Calculated properties

| Crystal | Space group | System | Functional | Remark | Surface energy σ [J/m2] |
|---|---|---|---|---|---|
| VTiSi₄ | F222 | (110)-oriented surface, t_film = 4.0 Å | SevenNet-l3i5 (machine-learned potential) | - | 1.69 |
| Sc₅ZrSb₆ | C2/m | (010)-oriented surface, t_film = 6.1 Å | HSE | doubtful: it includes the strain energy of another functional's geometry | 1.17 |